| compound | space group | method | result |
|---|---|---|---|
| Zr3Co2AuAl3 | P-62m | r2SCAN | plasma frequency 2.22 eV; Fermi-surface rms average of v_F 3.92 ×10⁵ m/s; interconnect figure of merit ρλ 41.4 ×10⁻¹⁶ Ω m²; smallest principal plasma frequency 0.57 eV; max. plasma freq. 3.76 eV; ρ × λ (best axis) 14.8 ×10⁻¹⁶ Ω m² |
| Ba2MgAgZn2 | Ibam | r2SCAN | plasma frequency 2.68 eV; Fermi-surface rms average of v_F 3.40 ×10⁵ m/s; interconnect figure of merit ρλ 24.9 ×10⁻¹⁶ Ω m²; smallest principal plasma frequency 1.96 eV; max. plasma freq. 3.06 eV; ρ × λ (best axis) 19.5 ×10⁻¹⁶ Ω m² |
| LaYMg4 | F-43m, no. 216 | r2SCAN | plasma frequency 3.27 eV; Fermi-surface rms average of v_F 3.20 ×10⁵ m/s; interconnect figure of merit ρλ 16.1 ×10⁻¹⁶ Ω m² |
| Ba2RhCuGa6 | R-3m, no. 166 | r2SCAN | plasma frequency 3.02 eV; Fermi-surface rms average of v_F 4.36 ×10⁵ m/s; interconnect figure of merit ρλ 24.9 ×10⁻¹⁶ Ω m²; smallest principal plasma frequency 2.86 eV; max. plasma freq. 3.32 eV; ρ × λ (best axis) 22.1 ×10⁻¹⁶ Ω m² |
| Pd8ZnSb2 | C2/m | r2SCAN | plasma frequency 4.46 eV; Fermi-surface rms average of v_F 5.46 ×10⁵ m/s; interconnect figure of merit ρλ 14.4 ×10⁻¹⁶ Ω m²; smallest principal plasma frequency 4.01 eV; max. plasma freq. 5.07 eV; ρ × λ (best axis) 12.0 ×10⁻¹⁶ Ω m² |
| RhNb4S8 | P63/mmc, no. 194 | r2SCAN | plasma frequency 1.74 eV; Fermi-surface rms average of v_F 2.50 ×10⁵ m/s; interconnect figure of merit ρλ 43.8 ×10⁻¹⁶ Ω m²; smallest principal plasma frequency 1.55 eV; max. plasma freq. 1.82 eV; ρ × λ (best axis) 39.1 ×10⁻¹⁶ Ω m² |
| Ba6IrAu2 | Pnnm | r2SCAN | plasma frequency 1.87 eV; Fermi-surface rms average of v_F 3.41 ×10⁵ m/s; interconnect figure of merit ρλ 51.6 ×10⁻¹⁶ Ω m²; smallest principal plasma frequency 1.74 eV; max. plasma freq. 2.01 eV; ρ × λ (best axis) 47.2 ×10⁻¹⁶ Ω m² |
| V8CrMn2 | C2/m, no. 12 | r2SCAN | plasma frequency 4.30 eV; Fermi-surface rms average of v_F 2.95 ×10⁵ m/s; interconnect figure of merit ρλ 8.45 ×10⁻¹⁶ Ω m²; smallest principal plasma frequency 3.20 eV; max. plasma freq. 5.41 eV; ρ × λ (best axis) 5.51 ×10⁻¹⁶ Ω m² |
| BaAgInSn2 | I4mm, no. 107 | r2SCAN | plasma frequency 5.37 eV; Fermi-surface rms average of v_F 9.47 ×10⁵ m/s; interconnect figure of merit ρλ 17.2 ×10⁻¹⁶ Ω m²; smallest principal plasma frequency 3.59 eV; max. plasma freq. 6.06 eV; ρ × λ (best axis) 14.0 ×10⁻¹⁶ Ω m² |
| LaScMn2Si2C | Cm | r2SCAN | plasma frequency 1.18 eV; Fermi-surface rms average of v_F 1.57 ×10⁵ m/s; interconnect figure of merit ρλ 60.2 ×10⁻¹⁶ Ω m²; smallest principal plasma frequency 1.03 eV; max. plasma freq. 1.26 eV; ρ × λ (best axis) 53.1 ×10⁻¹⁶ Ω m² |
| ZrTi2Zn9 | R-3m, no. 166 | r2SCAN | plasma frequency 2.60 eV; Fermi-surface rms average of v_F 3.16 ×10⁵ m/s; interconnect figure of merit ρλ 25.4 ×10⁻¹⁶ Ω m²; smallest principal plasma frequency 2.59 eV; max. plasma freq. 2.64 eV; ρ × λ (best axis) 24.6 ×10⁻¹⁶ Ω m² |
| YZrRuIr | F-43m | r2SCAN | plasma frequency 3.57 eV; Fermi-surface rms average of v_F 5.27 ×10⁵ m/s; interconnect figure of merit ρλ 22.6 ×10⁻¹⁶ Ω m² |
| Sr3PdPt8 | R-3m | r2SCAN | plasma frequency 3.13 eV; Fermi-surface rms average of v_F 3.48 ×10⁵ m/s; interconnect figure of merit ρλ 20.5 ×10⁻¹⁶ Ω m²; smallest principal plasma frequency 2.24 eV; max. plasma freq. 3.49 eV; ρ × λ (best axis) 17.5 ×10⁻¹⁶ Ω m² |
| Hf3Mn2Fe | P4/mmm, no. 123 | r2SCAN | plasma frequency 3.43 eV; Fermi-surface rms average of v_F 3.17 ×10⁵ m/s; interconnect figure of merit ρλ 13.8 ×10⁻¹⁶ Ω m²; smallest principal plasma frequency 1.66 eV; max. plasma freq. 4.04 eV; ρ × λ (best axis) 10.0 ×10⁻¹⁶ Ω m² |
| Ta4NiGe | P4/mcc | r2SCAN | plasma frequency 2.48 eV; Fermi-surface rms average of v_F 2.48 ×10⁵ m/s; interconnect figure of merit ρλ 22.1 ×10⁻¹⁶ Ω m²; smallest principal plasma frequency 2.03 eV; max. plasma freq. 3.19 eV; ρ × λ (best axis) 14.8 ×10⁻¹⁶ Ω m² |
| YCoIn2 | Cmcm, no. 63 | r2SCAN | plasma frequency 2.96 eV; Fermi-surface rms average of v_F 3.41 ×10⁵ m/s; interconnect figure of merit ρλ 21.1 ×10⁻¹⁶ Ω m²; smallest principal plasma frequency 2.03 eV; max. plasma freq. 4.08 eV; ρ × λ (best axis) 11.7 ×10⁻¹⁶ Ω m² |